Within r²SCAN, Al3NPSb (Cm, no. 8) (+0.5% uniaxial strain along [100]) is found to have a volume per atom of 18.6 Å^3/atom.